Computed values

Calculations on a Cl dopant on an O site (6-fold site) in K3NO3 (I4cm, #108) (1 in 12) with MS-B86bl yield a substitutional energy of -1.4 eV.
Calculations on ScAg3AsPO8 (Cm, #8) with PBEsol yield a theoretical energy gap of 1.2 eV.
Calculations on a neutral Hg-on-Ti antisite in titanium mercury bromide (Ti2HgBr4) (C2/m, #12) (28-atom cell) with PBEsol+DMFT yield a largest lasting magnetic moment of any d shell in the paramagnetic regime of 0.676 μB and a maximum equal-time d-shell moment of 1.686 μB.
Calculations on a neutral vacancy on the Pb sublattice (site 1 of 2) in strontium lead sulfide (SrPb3S4) (Cmmm, #65) (32-atom cell, from the pure elements) with HSE06 (remark: doubtful: it includes the strain energy of another functional's geometry) yield an E_f of 3.4 eV.
With PBEsol, we obtain for the (110) surface of La-Ir-Rh compound La4Ir2Rh (C2/m, #12) (12.2 Å film) a workfunction of 2.7 eV.
With HISS, we obtain for yttrium scandium indium nitride (YSc4In3N8) (P2/m, #10) a theoretical largest gap near EF of 2.694 eV and a theoretical electronic gap between occupied and empty levels of 2.694 eV.
With PBEsol+DMFT, we obtain for the La-Fe-Au compound La3FeAu (C2/m, #12) a largest lasting magnetic moment of any d shell in the paramagnetic regime of 1.301 μB, a maximum equal-time d-shell moment of 2.167 μB and a quasi-particle mass in units of the bare band mass of 1.869.
Calculations on an In dopant on an Al site (site 2 of 3) in Al4CO4 (aluminium tetraoxycarbide) (Cmc21, #36) (1 in 24) with HSE06 yield a theoretical largest gap near EF of 4.878 eV and a theoretical electronic gap between occupied and empty levels of 4.878 eV.
With LDA, we obtain for a P dopant on a S site (site 1 of 2) in In8TeS2Se5 (P3m1, #156) (1 in 6) (remark: doubtful: it includes the strain energy of another functional's geometry) a substitutional energy of 1.8 eV.
With HSE12s, we obtain for the (11-20) surface of potassium cadmium bismuth chloride (KCdBiCl6) (P312, #149) (10.4 Å film) (remark: doubtful: it includes the strain energy of another functional's geometry) a surface energy σ of 0.2 J/m^2.
With HSE06, we obtain for a Cd dopant on a Sc site in lanthanum scandium thallium selenide (LaScTl2Se4) (P2/m, #10) (1 in 4) a theoretical largest gap near EF of 1.166 eV and a theoretical electronic gap between occupied and empty levels of 0.000 eV.
With TM, we obtain for a neutral Cu vacancy in Pt3Cu2 (P4/m) (30-atom cell, Pt-rich) (remark: doubtful: it includes the strain energy of another functional's geometry) an E_f of 1.6 eV.